Task: estimate the r²SCAN+rVV10 result for GaGeNaSe4 [I-4, tetragonal].
Answer: enthalpy of formation -0.70 eV/atom